DFT results

Compound  Symmetry  Case  Theory  Remark  Formation energy with Fermi level at valence band top (charge +2) [eV]
Al8SbAs7  F-43m  Fe substitutional on Al (FeAl), an ordered alloy, on the 16e site with 3 As + 1 Sb neighbours at a mean 2.49 Å, in the growth that favours it most, with chemical potentials relative to the elements of -0.07 eV for Fe and -0.54 eV for Al  r2SCAN with HSE06 band edges  the defect may not keep this charge in a larger cell; not checked against measurements  1.77